Computed values

* Co3Ni5Si8 [Pm, no. 6], +2% uniaxial strain along [001]: RPBE calculated band gap 0.00 eV